RPBE on r2SCAN geometries run on Ru (P6₃/mmc), Hf on Ru's site at the coherent twin boundary on (10-12) (remark: not checked against measurements) finished: ΔE_seg (smaller-volume site in the fault plane, negative = segregation favored) = 0.251 eV, E_seg at the most stable site near the fault, negative for binding = -0.867 eV
r2SCAN ΔSCF on r2SCAN+rVV10 geometries run on α-cristobalite SiO₂ (101) with silanol number αOH = 4.9 nm⁻² (single silanols), C atom (in C7H15N2, which has no bond to the surface; bonded to 3 H and N; one of 2 alike) of reacted N,N'-dimethyl-2,4-pentanediimine (enamine) (turned into C7H15N2 (with H from the slab, with no bond to the surface)), 0.61 nm⁻² coverage (remark: its lab check passed, but had no case like this; other products may be lower) finished: C 1s XPS peak position on a binding-energy scale zeroed at the adsorbate-free surface's vacuum level and calibrated with one measured line = 291.75 eV
transition-state theory on optB88-vdW//r2SCAN+rVV10 run on bare W(110) surface, reaction [C4H7O]* + Mo(PhEt)2 → [C4H7O]Mo(PhEt)* + PhEt (Mo(PhEt)2 = bis(ethylbenzene)molybdenum) at a full inhibitor layer of butanal (bound by butanal → C4H7O* + ½ H2; 4.0 per nm²), less one molecule per cell,, 1.48 nm² supercell, gas pressure 10 Pa (remark: not checked against measurements; from a constrained structure, not a true saddle; the true top may be higher; with estimated vibrations) finished: log k (base 10, k in s⁻¹) for the surface reaction from the adsorbed state at 250 °C = -2.9
HISS run on water molecule taken up intact or as two OH groups by a loosely packed amorphous InGaZnO₄ network of density 5.53 g/cm³, at a site beside a void where it rests at charge 0 as two hydroxyls, with O bonded to Zn at 1.96 Å, In at 2.22 Å, and O bonded to In at 2.23 Å, In at 2.23 Å, In at 2.57 Å (remark: a learned potential made the glass; not checked against measurements, and a related check on crystals missed; one site in one model; includes a lasting rearrangement of the glass) finished: energy of two hydroxyls relative to the intact molecule = -0.70 eV
PBEsol ΔSCF on r2SCAN+rVV10 geometries run on Al₂O₃ (amorphous, 7.2 surface F per nm²), C atom (bonded to H and 2 C; one of 3 alike) of intact adsorbed pyridine, 0.90 nm⁻² coverage (remark: its lab check passed, but had no case like this; one small patch, and a learned potential made the glass; the surface is metastable, as it has a lower form) finished: C 1s XPS peak position on a binding-energy scale zeroed at the adsorbate-free surface's vacuum level and calibrated with one measured line = 292.08 eV
PBEsol ΔSCF on r2SCAN geometries run on monoclinic HfO₂, P_O, charge +1, on the O site with 3 Hf at 2.04 to 2.14 Å, atom: P with 1 O at 1.78 Å and 3 Hf at 2.48 to 2.56 Å, part of the defect (remark: such values missed their lab check, which had only other elements) finished: P 2p XPS chemical shift vs. P on the Hf site (q = +1) = -5.18 eV
r²SCAN run on Si (Fd3̄m), pure shear stress on the (001) plane in the [110] direction finished: d(Si–Si) (most elongated Si–Si bond, shear strain γ = 17.5%) = 2.461 angstrom, d(Si–Si) (most elongated Si–Si bond, shear strain γ = 21%) = 2.479 angstrom, d(Si–Si) (most elongated Si–Si bond, shear strain γ = 24.5%) = 2.499 angstrom, d(Si–Si) (most elongated Si–Si bond, shear strain γ = 28%) = 2.514 angstrom, d(Si–Si) (most elongated Si–Si bond, shear strain γ = 29.8%) = 2.520 angstrom, d(Si–Si) (most elongated Si–Si bond, shear strain γ = 31.5%) = 2.519 angstrom
ωB97M-V/SMD//B3LYP-D4 run on fourth intermediate in the aqueous cleavage of the Si-O bond of SiF3-OSi(OH)3 (a cluster model of SiO2) by F⁻ with NH4⁺, 3 further explicit waters, etchant at 1 mol/L, its parts already together, associative path; at this point: adduct finished: bond order (Wiberg) of the Si–O linkage to the departing fragment = 0.31, IAO-derived charge of the silicon center = 1.98 e, IAO partial charge of the leaving oxygen atom = -0.85 e